Calculated properties

## WMo2CrN4 (P-3m1), Mn substituting for Cr, 1 in 4
DFT (LDA) results
remark: doubtful
N(E) within ~0.4 eV of EF: 0.526 states/eV per atom

## cubic FeIrAl₂ (Fm-3m), substitutional Zn impurity at the Al site (Zn_Al), Zn doping level: 25%
RPBE results
N(E) within ~0.4 eV of EF: 0.780 states/eV per atom
spin polarization around the Fermi energy: -65.03 %
net spin magnetisation per cell: 1.812 μ_B
largest on-site spin moment: 0.931 μ_B

## trigonal TaSnSe₄ (P-3m1), substitutional As impurity at the Se site (As_Se) (next to 3 Ta), As doping level: 25%
vdW-DF2 results
N(E) within ~0.4 eV of EF: 0.288 states/eV per atom

## orthorhombic Hf₃Ni₂Si₃ (Cmcm)
DFT (LDA) results
N(E) within ~0.4 eV of EF: 0.506 states/eV per atom

## orthorhombic CoIr₂Si₆ (Immm)
r2SCAN+rVV10 results
N(E) within ~0.4 eV of EF: 0.333 states/eV per atom

## trigonal WV₃S₄Te₄ (P3m1), substitutional I impurity at the Te site (I_Te) (site 3 of 4), I doping level: 25%
rVV10 results
N(E) within ~0.4 eV of EF: 0.458 states/eV per atom
spin polarization around the Fermi energy: -20.41 %
net spin magnetisation per cell: 1.734 μ_B
largest on-site spin moment: 0.784 μ_B

## tetragonal MoFe₂Al (I4/mmm), neutral vacant Al site (Va_Al), calculated in a cell of 32 atoms
DFT (r2SCAN) results
N(E) within ~0.4 eV of EF: 0.567 states/eV per atom
net spin magnetisation per cell: 0.003 μ_B
largest on-site spin moment: 2.416 μ_B

## Sn₂GeS₂Se₃Te, two-dimensional structure
PBE+D3(BJ) results
remark: doubtful
N(E) within ~0.4 eV of EF: 0.183 states/eV per atom

## Pt5CdAs (P4/mmm), P substituting for As, 1 in 4
DFT (PBE) results
remark: doubtful
N(E) within ~0.4 eV of EF: 0.429 states/eV per atom

## In2GaSb3 (P3m1)
DFT (PBE) results
remark: doubtful
N(E) within ~0.4 eV of EF: 0.070 states/eV per atom

## SrAu5 (P6/mmm)
DFT (LDA) results
N(E) within ~0.4 eV of EF: 0.338 states/eV per atom

## cubic Ta₃SiC₄ (P-43m)
BLYP results
N(E) within ~0.4 eV of EF: 0.583 states/eV per atom

## WC-type niobium nitride
AM05 results
N(E) within ~0.4 eV of EF: 0.134 states/eV per atom

## RuRhAl2 (P4/mmm)
RPBE results
remark: doubtful
N(E) within ~0.4 eV of EF: 0.414 states/eV per atom

## monoclinic In₂AlN₂As (Pm), substitutional Zn impurity at the Al site (Zn_Al) (site 1 of 2), 1 out of 4
DFT (PBEsol) results
N(E) within ~0.4 eV of EF: 0.085 states/eV per atom

## tetragonal InB₂P₂As (I-4m2), neutral B-on-P antisite defect (B_P), calculated in a cell of 30 atoms
DFT (PBEsol) results
N(E) within ~0.4 eV of EF: 0.114 states/eV per atom

## monoclinic TiWAl₂Sn₂ (Cc)
WC results
N(E) within ~0.4 eV of EF: 0.544 states/eV per atom

## tetragonal AgCuIn₄ (I422), neutral vacant In site (Va_In), calculated in a cell of 24 atoms
DFT (PBEsol) results
N(E) within ~0.4 eV of EF: 0.411 states/eV per atom

## TiW (P21/m), neutral Ti vacancy, 32-atom cell
DFT (r2SCAN) results
N(E) within ~0.4 eV of EF: 1.145 states/eV per atom

## orthorhombic ordered Hf₀.₅Ti₀.₅Si₂ (Amm2), neutral vacant Si site (Va_Si) (site 3 of 4), calculated in a cell of 30 atoms
DFT (PBE) results
N(E) within ~0.4 eV of EF: 0.301 states/eV per atom

## monoclinic Si₇C (C2/m)
GFN1-xTB (tight binding) results
N(E) within ~0.4 eV of EF: 0.119 states/eV per atom

## Hf2CSn MAX phase (P63/mmc)
DFT (PBE) results
remark: doubtful
N(E) within ~0.4 eV of EF: 0.345 states/eV per atom

## covellite CuS (P63/mmc), Ag substituting for Cu (3-fold site), 16.7% Ag
PBEsol+D3 results
N(E) within ~0.4 eV of EF: 0.321 states/eV per atom

## beta-diniobium nitride, substitutional Ta impurity at the Nb site (Ta_Nb), Ta doping level: 5.56%
DFT (PBEsol) results
N(E) within ~0.4 eV of EF: 0.413 states/eV per atom

## monoclinic Ga₃AsBi₂ (Cm), neutral Ga-on-As antisite defect (Ga_As), calculated in a cell of 30 atoms
DFT (PBEsol) results
N(E) within ~0.4 eV of EF: 0.199 states/eV per atom

## monoclinic TaWMoP₃ (Pm)
DFT (LDA) results
N(E) within ~0.4 eV of EF: 0.402 states/eV per atom

## δ-AuSn (P6₃/mmc), neutral vacant Au site (Va_Au), calculated in a cell of 32 atoms
TPSS results
remark: doubtful
N(E) within ~0.4 eV of EF: 0.332 states/eV per atom

## rhombohedral Zr₂CN (R-3m), substitutional Cl impurity at the N site (Cl_N), 1 out of 7
DFT (r2SCAN) results
N(E) within ~0.4 eV of EF: 0.255 states/eV per atom

## trigonal Zr₂SSe₂Te (P3m1), substitutional I impurity at the Te site (I_Te) (site 2 of 2), 1 out of 8
DFT (LDA) results
N(E) within ~0.4 eV of EF: 0.435 states/eV per atom

## trigonal TaWS₂Se₂ (P3m1), neutral W-on-Se antisite defect (W_Se) (next to 3 W), calculated in a cell of 24 atoms
rVV10 results
N(E) within ~0.4 eV of EF: 0.513 states/eV per atom

## trigonal Ta₆CN₂ (P312), neutral C-on-N antisite defect (C_N) (site 1 of 2), calculated in a cell of 27 atoms
DFT (PBE) results
N(E) within ~0.4 eV of EF: 0.305 states/eV per atom

## monoclinic ZrTiSe₃Te (Pm), substitutional Sn impurity at the Ti site (Sn_Ti), 1 out of 4
r2SCAN+D3(BJ) results
N(E) within ~0.4 eV of EF: 0.246 states/eV per atom